Task: estimate the HSE06 hybrid DFT result for H interstitial near the amorphous Al2O3/amorphous SiO2 interface (site in a-SiO2 at 0.3 Å from interface no. 2, bound to 1 O in the +1 state and to 1 Al in the -1 state) (remark: one site in one model; a metastable level; a lower state of another sort isn't counted; the H stays a proton, with its electrons on the stack's own atoms; its depth differs with its charge; this method missed its lab check).
Answer: Et − Ev (+1/0), a-Al2O3 5.22 eV, EC − Et (+1/0, a-Al2O3) 0.22 eV, Et − Ev (+1/0), a-SiO2 5.70 eV, EC − Et (+1/0, a-SiO2) 1.77 eV, Et − Ev (0/-1), a-Al2O3 2.49 eV and EC − Et (0/-1, a-Al2O3) 2.95 eV